DFT results

| compound | space group | method | result |
|---|---|---|---|
| MgCaGe | P4/nmm, No. 129 | HSE06 | elastic stiffness c33 89.72 GPa; elastic stiffness c44 39.34 GPa; Poisson's ratio (Voigt–Reuss–Hill average) 0.186; vL (polycrystal) 5.603 km/s; transverse sound velocity vt of the polycrystalline aggregate 3.479 km/s; Debye temperature from elastic constants 396.9 K |
| Ge3Si2C | I-4m2, No. 119 | PBEsol | elastic stiffness c33 171.3 GPa; elastic stiffness c44 77.53 GPa; Poisson's ratio (Voigt–Reuss–Hill average) 0.231; calculated Vickers hardness (empirical relation) 9.692 GPa; vL (polycrystal) 6.443 km/s; transverse sound velocity vt of the polycrystalline aggregate 3.809 km/s |